Simulation summary

Formula  Case  Theory  Remark  log10 of the fractional coverage of physisorbed or chemisorbed intact molecules in equilibrium with the gas at 250 °C, not counting reactions
SiOCH model surface of methylated a-SiO2 (2.8 Si-CH3/nm², 1.4 OH/nm²)  TaCl5 adsorbed, 1.45 nm² cell, gas at 10 Pa  transition-state theory on ωB97M-V//r2SCAN+rVV10  not checked against measurements; one patch of a glass that a learned potential made; the slab may have a lower form  -4.3